compound & system & method & remark & result \\
\hline
amorphous In-Ga-Zn oxide (In:Ga:Zn = 3:2:1) & O atom (bonded to 2 In and 1 Ga; 3.38 Å from the defect) at an O vacancy (charge 0; the missing O was bonded to 3 In; nearest metals In at 1.7 Å, In at 2.0 Å, In at 2.3 Å, Ga at 3.0 Å and Ga at 3.5 Å) & DFT (r2SCAN) & such values missed their lab check; a learned potential made the glass & C_Q(¹⁷O) 5.47 MHz; η (EFG) 0.35 \\
reaction Ti(N(CH3)2)2Cl2(g) → 1/2 TiN(s) + C(s) + 1/2 TiCl4(g) + 3/4 N2(g) + 3 CH4(g) & - & rev-vdW-DF2 & this method missed its lab check, putting depositions too far uphill & E$_{elec}$(products) − E$_{elec}$(reactants) -1.68 eV; reaction free energy at 200 °C with each gas at 1 bar -3.88 eV; reaction free energy at 300 °C with each gas at 1 bar -4.27 eV; reaction free energy at 400 °C with each gas at 1 bar -4.66 eV \\
clean AlN(10-10) & etch step NF3(g) → 3 F (each on 1 Al) + N (on 1 Al and 1 N), with the surface's Al-N formed, and Al-N, Al-N and Al-N parted (NF3 breaking its N-F bond), 0.93 nm² supercell & HSE06-D3(BJ)//r2SCAN+rVV10 & crowded by its periodic images & calculated band gap of the thin slab before the reaction step, including surface states 3.89 eV; vacuum-referenced highest occupied eigenvalue of the slab prior to the step -6.34 eV; slab LUMO energy vs. vacuum before the reaction step -2.45 eV; calculated HOMO–LUMO gap of the thin slab with the reaction products adsorbed, including surface states 3.27 eV \\
(Na, Ta) co-substituted perovskite SrTiO$_{3}$ (2 Na on Sr sites and 2 Ta on Ti sites per 8 formula units) & one quasirandom arrangement, vanishing stress tensor, sp. gr. Cm & r2SCAN+rVV10 & not checked against measurements & average Ta bond length 1.974 Å; smallest nearest-neighbor distance around Ta 1.959 Å; effective co-ordination number of tantalum 6; maximum atomic displacement of Ta relative to its ideal position 0.04 Å; maximum atomic displacement of O relative to its ideal position 0.41 Å \\
polar orthorhombic (Pca21) HfO2 with Si on 6.25% of the cation sites and Sn on 6.25% of the cation sites & stress-free, one quasi-random Hf28Si2Sn2O64 cell, uniform polarization reversal with the polar and spacer layers swapping roles & DFT-LDA & the same calculation in r2SCAN+rVV10 missed its lab check; the polar phase is strongly distorted; real films switch at far lower fields & intrinsic coercive field for forward switching, from the steepest slope of the energy path 11.2 MV/cm; intrinsic switching field from the maximum slope of the energy path, backward 11.0 MV/cm \\
gallium zinc oxide (amorphous, 2 Ga per 1 Zn) & O atom (neighbours Ga at 1.84 Å (which has 5 O), Ga at 1.89 Å (5 O), Zn at 1.94 Å (5 O)), melt-quench model no. 5, without defects, 1 eV smearing, energy calibration from the experimental ZnO peak position & LAK with a full core hole on r2SCAN geometries & not checked against measurements; a learned potential made the glass & O K-edge absorption intensity at the top of peak 1 of 3 (as a cross section) 1.38 Mb; absolute height of the 2nd of 3 peaks in the oxygen K-edge absorption spectrum 0.73 Mb; oxygen K-edge X-ray absorption cross section at peak 3 of 3 0.48 Mb \\
(100) surface of β-ZrF$_{4}$ & ligand transfer F* + HCOOH → HCOO* + HF, which hands HCOO to a top Zr atom (originally bonded to 6 F), surface unit cell of 1.54 nm² & r2SCAN+rVV10 & the product has a lower form & d_O-Zr (new bond, product) 1.92 Å \\
amorphous In-Zn oxide (In:Zn = 1:5) & Zn atom (neighbours O at 1.86, 1.94 and 1.98 Å; nearest metal Zn at 2.62 Å; 2.21 Å from the defect) at an O vacancy with one H 2.7 Å away (charge 0; as H on metal; the missing O was bonded to 1 In and 2 Zn; the metals nearest to the vacant site are In at 1.7 Å, Zn at 2.2 Å, Zn at 2.5 Å, Zn at 2.6 Å and Zn at 3.1 Å) & HSE06 on r2SCAN geometries & not checked against measurements; a learned potential made the glass; the isotropic part lacks core polarization; this form is never the stable one in HSE06 & isotropic HFCC of ⁶⁷Zn 11.2 MHz; ⁶⁷Zn HFC tensor principal value of least magnitude 4.0 MHz; intermediate-magnitude ⁶⁷Zn A-tensor principal component 7.0 MHz; ⁶⁷Zn hyperfine tensor eigenvalue of greatest magnitude 22.7 MHz \\